- V_O in a-In-Ga-Zn-O (In:Ga:Zn = 4:1:1), site-averaged (6 sites), O site coordinated by 3 In + 1 Ga, EF = E_CBM, reference ½O2: HSE06 hybrid DFT (remark: a learned potential made the glass; not checked against measurements) formation energy (charge +2) 2.68 eV
- amorphous SiO2 with 4.1 OH per nm², N atom (in C16H41HfN4; bonded to 2 C and Hf; N-C 1.45 to 1.46 Å, N-Hf 2.08 Å; one of 2 alike) of reacted Hf(NEt2)4 (turned into C16H41HfN4 (with H from the slab, on O)), coverage 0.34 per nm²: PBEsol ΔSCF on r2SCAN+rVV10 geometries (remark: not checked against measurements; one small patch, and a learned potential made the glass; the surface is metastable, as it has a lower form; other products may be lower) core-level N 1s binding-energy shift (relative to N bonded to 2 C and Hf in gaseous Hf(NEt2)4) -0.17 eV
- antipolar orthorhombic (Pbca) ZrO2 with Ca on 6.25% of the cation sites and Ta on 12.5% of the cation sites, stress-free, one quasi-random Zr26Ta4Ca2O64 cell: DFT (PBEsol) (remark: not checked against measurements) energy relative to the polar Pca21 phase -8.2 meV per formula unit
- 4H-SiC, Si-site vacancy paired with vanadium on the Si site, on a hexagonal Si lattice site and a quasi-cubic Si lattice site, respectively, total spin moment 2 μB in the -1 charge state and 1 μB in the -2 charge state: HSE06 hybrid DFT (remark: the spin is unsure; such values missed their lab check) relaxation energy (charge -1, from the geometry of charge -2) 0.37 eV, Huang Rhys factor (charge -1, from the geometry of charge -2) 8.1, effective phonon energy (charge -1, along the -1/-2 configuration coordinate) 38 meV, relaxation energy (charge -2, from the geometry of charge -1) 0.39 eV, Huang Rhys factor (charge -2, from the geometry of charge -1) 7.9, effective phonon energy (charge -2, along the -1/-2 configuration coordinate) 43 meV
- amorphous Ga-Zn-O with Ga:Zn = 1:1, O atom (bonded to 1 Ga and 3 Zn; 3.46 Å from the defect) at an O vacancy holding one H (charge -1; as H on metal; the missing O was bonded to 1 Ga and 3 Zn; nearest metals Zn at 1.7 Å, Ga at 1.7 Å, Zn at 1.8 Å, Zn at 2.1 Å and Zn at 3.7 Å): HSE06 on r2SCAN geometries (remark: such values missed their lab check; a learned potential made the glass; it may ionize in a larger cell; metals trap two of the electrons) quadrupole coupling C_Q of ¹⁷O -1.98 MHz
- beta-Ga2O3 (space group C2/m), Zr on Ga's site next to a vacancy of Ga, on the Ga site with 4 O neighbours at a mean 1.84 Å and the Ga site with 4 O neighbours at a mean 1.84 Å, net spin 2 μB at charge +2 and 1 μB at charge +1: HSE06 + one-dimensional multiphonon theory (remark: the same atoms are lower as another defect; one charge is never the lowest (negative U); the pair isn't bound at some charges; the carrier changes its orbital on the way; one vibration describes it poorly; the host also self-traps holes; from an extrapolated curve; other routes probably dominate; the repulsion is overstated; such values missed their lab check badly, and real capture can be far faster) direct multiphonon capture cross-section at 300 K (hole capture at charge +1) 8.2e-21 cm², direct multiphonon capture cross-section at 150 K (hole capture at charge +1) 2.1e-22 cm², direct multiphonon capture cross-section at 450 K (hole capture at charge +1) 4.6e-20 cm², direct multiphonon capture coefficient at 300 K (hole capture at charge +1) 5e-14 cm³/s, activation energy of the capture cross-section near 300 K (hole capture at charge +1) 0.12 eV
- RP-phase Sr4Ti3O10 co-doped with 1 La and 1 Na at the Sr site per 2 f.u., lowest-energy configuration found, zero stress, SG P1, ideal RP-cell axes a ≤ b: PBEsol on r2SCAN+rVV10 geometries (remark: this method missed its lab check; the Ruddlesden-Popper cell can't hold tilts that may lower it) optical permittivity along a 5.68, optical permittivity along b 5.66, optical permittivity along c 5.28
- (La + P)-doped rutile TiO2 (16-f.u. cell, Ti sites substituted with 1 La and 1 P), lowest-energy configuration found, relaxed to zero stress, space group P1, parent rutile axes with a ≤ b: r2SCAN+rVV10 (remark: not checked against measurements; the rutile cell is partly reconstructed; the rutile cell can't hold a distortion that may lower it; undoped rutile TiO2 comes out much too soft; includes local shifts around the defects) mean polar displacement of Ti along a 0.056 Å, mean polar displacement of Ti along b 0.076 Å, mean polar displacement of Ti along c 0.078 Å
- amorphous In-Ga-Zn oxide (In:Ga:Zn = 1:3:2), In atom (with a share of the trapped electrons; neighbours O at 2.13, 2.16, 2.20 and 2.43 Å; nearest metal Zn at 2.80 Å; 2.62 Å from the defect) at interstitial H (charge -1; as a hydroxyl; nearest metals Zn at 2.3 Å, Zn at 2.4 Å, Ga at 2.6 Å, In at 2.6 Å and In at 3.0 Å): r2SCAN meta-GGA (remark: not checked against measurements; a learned potential made the glass; metals trap two of the electrons, and in HSE06 such forms are almost never as stable as charge +1; without the cell's charged background, about 0.2 eV higher per unit of positive charge; with the core hole its sign may differ) initial-state In 1s binding-energy shift (relative to its element's mean in the defect-free film) 0.13 eV, initial-state In 1s binding-energy shift (relative to the same atom without the defect) 0.39 eV
- ferroelectric orthorhombic HfO2, Ta–Al defect pair (Ta_Hf–Al_Hf), charge +1, spin 1/2, about C1 symmetry, nucleus: Hf with 7 O at 2.02 to 2.46 Å, 2.46 Å from the atom with the most spin: HSE06 hybrid DFT (remark: the electron may be partly the host's own; the isotropic part lacks core polarization) principal ¹⁷⁷Hf hyperfine value (smallest in size) -8.40 MHz, principal ¹⁷⁷Hf hyperfine value (middle in size) -9.21 MHz, principal ¹⁷⁷Hf hyperfine value (largest in size) -9.45 MHz
- amorphous In-Ga oxide (In:Ga = 1:2), In atom (bonded to 5 O; 3.84 Å from the defect) at an O vacancy holding one H (charge -1; as H on metal; the missing O was bonded to 3 In and 1 Ga; nearest metals Ga at 1.8 Å, In at 2.2 Å, In at 2.4 Å, In at 2.7 Å and Ga at 2.8 Å): LAK on r2SCAN geometries (remark: such values missed their lab check, which had only other elements; a learned potential made the glass; metals trap two of the electrons, and in HSE06 such forms are almost never as stable as charge +1; includes a lasting rearrangement of the glass; the sign means little, as η is near 1) quadrupole coupling C_Q of ¹¹⁵In 143 MHz
- w-AlN, vacancy–S defect pair (V_Al–S_N), M_tot = 3 μ_B at q = +1, M_tot = 2 μ_B at q = 0: DD-r2SCAN (remark: the spin is unsure; such barriers missed their lab check, and real ones can be far lower) classical capture barrier from the configuration-coordinate curves (hole capture at charge 0) 0.55 eV, Marcus capture barrier (hole capture at charge 0) 0.50 eV
- bare CoSi2(111), ending in a Si-Co-Si trilayer, I atom (bonded to Hf, and to Co and Si of the surface; one of 2 alike) of intact adsorbed HfI4, coverage 0.91 per nm²: r2SCAN ΔSCF on r2SCAN+rVV10 geometries (remark: its lab check passed, but had no case like this; at best metastable, as a reacted form is lower) core-level I 3d5/2 binding energy (from the Fermi level, calibrated to one measured line) 619.78 eV
- amorphous 1:3:6 indium-gallium-zinc oxide, O atom (bonded to 1 In, 1 Ga and 2 Zn; 3.54 Å from the defect) at interstitial H (charge -1; as a hydroxyl; nearest metals Ga at 2.5 Å, Zn at 2.5 Å, In at 3.0 Å, In at 3.0 Å and Ga at 3.0 Å): r2SCAN meta-GGA (remark: not checked against measurements; a learned potential made the glass; it may ionize in a larger cell; metals trap two of the electrons, and in HSE06 such forms are almost never as stable as charge +1; without the cell's charged background, about 0.2 eV higher per unit of positive charge; with the core hole its sign may differ) initial-state O 1s binding-energy shift (relative to its element's mean in the defect-free film) 0.17 eV, initial-state O 1s binding-energy shift (relative to the same atom without the defect) 0.02 eV
- unsupported (011) nanosheet comprising 8 cationic layers of orthorhombic Pca21-ZrO2, polar axis ∥ c, adsorbate-free: r2SCAN+rVV10 (remark: not checked against measurements; it may have no barrier to the lower form; only metastable) vacuum level at the polarization's positive face minus that at its negative face -1.70 eV
- HCOOH* dissociation to HCOO* + H* on Cl/Ru(0001) with 5.9 Cl atoms/nm², 1.02 nm² surface supercell: harmonic transition-state theory on optB88-vdW//rev-vdW-DF2 (remark: the same calculation in rev-vdW-DF2 missed its lab check on clean surfaces' barriers) log10 of the forward rate constant in s⁻¹ (200 °C) 10.2, log10 of the forward rate constant in s⁻¹ (300 °C) 10.7, log10 of the forward rate constant in s⁻¹ (400 °C) 11.1, log10 of the backward rate constant in s⁻¹ (300 °C, per site at unit coverages) 4.8